HF2⁻-induced splitting of Si(OH)3-OSi(OH)2F (SiO2 model cluster) at its Si–O bond under aqueous conditions, associative pathway, 3 additional explicit waters, etchant concentration 1 mol/L by ωB97M-V/SMD//B3LYP-D4 (remark: this method missed its lab check; the change with temperature is unreliable) → free energy of activation ΔG_act (80 °C, max. rise from reactants or any prior minimum) 57.2 kJ mol⁻¹, log₁₀(k_TST/s⁻¹) per bond (80 °C, [etchant] = 1 M) 4.4
the aqueous cleavage of the Sn-O bond of Sn(OH)3-OZn(OH)(H2O)2 (a cluster model of an oxide of In, Ga, Zn or Sn, such as IGZO or ITO) by acid hydrolysis with H3O⁺, 3 further explicit waters, etchant at 1 mol/L, hydrolysis by ωB97M-V/SMD//B3LYP-D4 (remark: this method missed its lab check; the change with temperature is unreliable; the metal has fewer neighbors than in many solids, so may react far more easily than its film; the metal may hold too few waters; ωB97M-V's barriers on metals are below measured ones; forms with a further bridge, which can be much lower, were left out) → free energy of activation ΔG_act (80 °C, max. rise from reactants or any prior minimum) 54.9 kJ mol⁻¹, log₁₀(k_TST/s⁻¹) per bond (80 °C, [etchant] = 1 M) 4.7, free energy of activation ΔG_act (160 °C, max. rise from reactants or any prior minimum) 57.3 kJ mol⁻¹, log₁₀(k_TST/s⁻¹) per bond (160 °C, [etchant] = 1 M) 6.0